Compound & Symmetry & System & Theory & Remark & Surface energy [J/m²] \\
\hline
(100)-oriented tetragonal LaTi$_2$Ga$_4$ surface & #139 & 3.4 Å film & hybrid DFT (HSE06) & doubtful: it includes the strain energy of another functional's geometry & 1.6 \\
SrIrNiZn & R3m & (11-20) surface, 6.3 Å film & DFT-PBEsol & - & 1.5 \\
(110)-oriented monoclinic ordered Ba$_{0.5}$Sr$_{1.5}$Cu surface & #12 & 12.5 Å film & PET-OMat-S (machine-learned potential) & - & 0.4 \\
(10$\bar{1}$0)-oriented hexagonal Mg$_6$In$_2$Ga surface & #189 & 20.8 Å film & DFT (r2SCAN) & - & 0.7 \\
Sr2Ag2In & C2/c & (010) surface, 6.1 Å film & DFT (r2SCAN) & doubtful: it includes the strain energy of another functional's geometry & 0.7 \\
(101)-oriented tetragonal ZrV$_2$Ga$_4$ surface & #139 & 8.0 Å film & PET-OMat-S (machine-learned potential) & - & 1.4 \\
(10$\bar{1}$0)-oriented hexagonal Ca$_3$Mg$_3$In$_2$Ga surface & #189 & 13.7 Å film & PET-OMat-S (machine-learned potential) & - & 0.7 \\
(010)-oriented triclinic CsLiCdO$_2$ surface & #2 & 11.2 Å film & r2SCAN+D4 & doubtful: it includes the strain energy of another functional's geometry & 0.6 \\
(001)-oriented orthorhombic PbS$_2$ surface & #58 & 10.9 Å film & DFT (r2SCAN) & - & 0.3 \\
HfPt2 & I4/mmm & (101) surface, 12.7 Å film & PET-OMAD-S (machine-learned potential) & - & 2.2 \\
(001)-oriented monoclinic RhNi$_5$Cu$_6$ surface & #10 & 12.3 Å film & DFT-PBEsol & - & 2.0 \\
(010)-oriented orthorhombic USi surface & #62 & 3.5 Å film & DFT-PBEsol & - & 1.4 \\
(010)-oriented monoclinic Ag$_2$SbF$_8$ surface & #12 & 7.7 Å film & DFT-PBEsol & - & 0.1 \\
ZrTaC & C2/m & (110) surface, 12.1 Å film & PET-MAD-S 1.6 (machine-learned potential) & - & 2.9 \\
ScAgAs2 & P4/nmm & (101) surface, 10.7 Å film & HSEsol & doubtful: it includes the strain energy of another functional's geometry & 1.1 \\
(001)-oriented orthorhombic EuH$_2$ surface & #62 & 6.9 Å film & MACE-MPA-0+D3(BJ) (machine-learned potential) & - & 0.9 \\
Cd5S2Se3 & C2 & (100) surface, 9.5 Å film & DFT (LDA) & doubtful: it includes the strain energy of another functional's geometry & 0.8 \\
YAgCu & I4mm & (110) surface, 10.0 Å film & OFR2 & doubtful: it includes the strain energy of another functional's geometry & 1.1 \\
Ti2NbIn & Fm-3m & (110) surface, 6.9 Å film & DFT-PBEsol & - & 2.0 \\
(100)-oriented monoclinic Co$_2$Ge$_3$O$_8$ surface & #12 & 14.3 Å film & hybrid DFT (HSE06) & - & 0.6 \\
(10$\bar{1}$0)-oriented trigonal Ba$_7$Sr$_4$Ca surface & #164 & 17.5 Å film & hybrid DFT (HSE06) & doubtful: it includes the strain energy of another functional's geometry & 0.4 \\
La3Co2Ni4 & C2/m & (010) surface, 7.9 Å film & DFT-PBEsol & - & 1.6 \\
(010)-oriented orthorhombic Pd$_3$Ge surface & #62 & 7.8 Å film & HISS & doubtful: it includes the strain energy of another functional's geometry & 1.5 \\
V2CrCo & P4/mmm & (110) surface, 4.1 Å film & DFT-PBEsol & - & 2.8 \\
YMn2Ga4 (101) surface & I4/mmm & 4.0-Å-thick slab & hybrid DFT (HSE06) & doubtful: it includes the strain energy of another functional's geometry & 0.9 \\
(100)-oriented orthorhombic Rb$_2$MgHF$_3$ surface & #71 & 10.1 Å film & DFT-PBEsol & - & 0.4 \\
(10$\bar{1}$1)-oriented monoclinic MgZr$_2$ surface & #12 & 13.7 Å film & r2SCAN+SOC & doubtful: it includes the strain energy of another functional's geometry & 1.5 \\
(110)-oriented cubic Li$_2$NiIn surface & #216 & 4.3 Å film & DFT (r2SCAN) & - & 0.8 \\
(100)-oriented tetragonal Ag$_5$Cu$_3$ surface & #107 & 5.9 Å film & r2SCAN+SOC & doubtful: it includes the strain energy of another functional's geometry & 1.2 \\
(100)-oriented tetragonal MnCoZn$_2$ surface & #139 & 5.5 Å film & SOGGA & doubtful: it includes the strain energy of another functional's geometry & 2.0 \\
(010)-oriented monoclinic SrTeF$_6$ surface & #12 & 9.5 Å film & DFT-PBEsol & - & 0.4 \\
(100)-oriented orthorhombic NbWB surface & #63 & 4.9 Å film & SevenNet-l3i5 (machine-learned potential) & - & 3.9 \\